First-principles data

LaYSc2Au4Si4 (#12) by DFT-PBEsol -> formation energy per atom -0.83 eV/atom
scandium carbide (Sc2C) (#58) by DFT (LDA) -> formation energy per atom -0.42 eV/atom
Sr4NiPtCu2P4 (#44) by hybrid DFT (HSE06) -> formation energy per atom -0.99 eV/atom
Zr-Ir-In compound Zr2Ir3In2 (#166) by r2SCAN+rVV10+SOC (remark: doubtful: it includes the strain energy of another functional's geometry) -> formation energy per atom -0.70 eV/atom
Ti6IrSb (Pm-3) by DFT (LDA) -> formation energy per atom -0.54 eV/atom
calcium yttrium silver telluride (CaYAgTe3) (#63) by BEEF-vdW -> formation energy per atom -1.14 eV/atom
ZrTiNbN3 (P3m1) by MACE-MPA-0 (machine-learned potential) -> formation energy per atom -1.48 eV/atom
Cs2BaH4 (I4/mmm) by PET-MAD-S 1.6+D3(BJ) (machine-learned potential) -> formation energy per atom -0.35 eV/atom
Nb-Sn-Pb compound Nb10SnPb (#12) by hybrid DFT (HSE06) -> formation energy per atom -0.09 eV/atom
BeCdSSe (#26) by DFT (LDA) (remark: doubtful: it includes the strain energy of another functional's geometry) -> formation energy per atom -0.76 eV/atom
K3RbSeTe (R3m) by DFT-PBEsol -> formation energy per atom -1.03 eV/atom
potassium calcium zirconium sulfide (K2CaZrS4) (#10) by vdW-DF2 -> formation energy per atom -2.03 eV/atom
zirconium silver arsenide (Zr2AgAs4) (#115) by DFT (r2SCAN) -> formation energy per atom -0.76 eV/atom
manganese silicide (MnSi2) (#181) by optPBE-vdW -> formation energy per atom -0.14 eV/atom
Nb2SeS3 (P-3m1) by rVV10 -> formation energy per atom -1.05 eV/atom
In3Ga2P5 (Imm2) by PET-MAD-S 1.6 (machine-learned potential) -> formation energy per atom -0.42 eV/atom
alpha-quartz SiO2 (#154) by DFT (LDA) -> formation energy per atom -3.15 eV/atom [observed: formation enthalpy -910.7 kJ/mol (alpha quartz, single crystal, 298.15 K)]
Pb4SnS3TeSe (#44) by LAK (remark: doubtful: it includes the strain energy of another functional's geometry) -> formation energy per atom -0.57 eV/atom
Ga5PAs3Sb (#160) by PET-OMat-S (machine-learned potential) -> formation energy per atom -0.28 eV/atom
spinel CdIn2O4 (Fd-3m) by mBEEF -> formation energy per atom -1.67 eV/atom
hafnium zirconium titanium nitride (HfZr2Ti3N6) (#12) by rev-vdW-DF2 (remark: doubtful: it includes the strain energy of another functional's geometry) -> formation energy per atom -1.93 eV/atom
CuZn2AlTe4 (I-42m) by DFT-PBEsol -> formation energy per atom -0.35 eV/atom
HfRhCuSi2 (I-4m2) by rev-vdW-DF2 -> formation energy per atom -0.63 eV/atom
sodium gallium germanide (NaGaGe) (#194) by SevenNet-l3i5 (machine-learned potential) -> formation energy per atom -0.16 eV/atom
Ti2SSeTe2 (#156) by HSE06+D3(BJ) -> formation energy per atom -0.96 eV/atom
Ca4Ag (I4/m) by PET-OMAD-S (machine-learned potential) -> formation energy per atom -0.10 eV/atom
Ag-Cu compound AgCu (#51) by DFT-PBEsol -> formation energy per atom 0.11 eV/atom
zinc oxide (ZnO) (#186) by LAK (remark: doubtful: it includes the strain energy of another functional's geometry) -> formation energy per atom -1.78 eV/atom [observed: ZnO (hexagonal, P63mc): formation enthalpy -350.5 kJ/mol (298 K)]
magnesium indium silicide (Mg5InSi) (#123) by DFT (LDA) (remark: doubtful: it includes the strain energy of another functional's geometry) -> formation energy per atom -0.06 eV/atom
La-Zn compound LaZn3 (#194) by DFT-PBEsol -> formation energy per atom -0.26 eV/atom
W6PtAg (Pm-3) by DFT-PBEsol -> formation energy per atom 0.25 eV/atom
Ta-Mo-Ir compound TaMoIr2 (#65) by hybrid DFT (HSE06) (remark: doubtful: it includes the strain energy of another functional's geometry) -> formation energy per atom -0.54 eV/atom